* Y3Au3Sb4 in I-43d, (211) surface, ending in Sb over Y: r²SCAN work function 4.0 eV
* monoclinic SrP2 in P2_1/c, As_P defect, Wyck. 4e, frac. coords 0.43 0.6 0.28, defect's lowest-energy growth limit: r2SCAN with HSE06 band edges E_form at the VBM (q = 0) 0.13 eV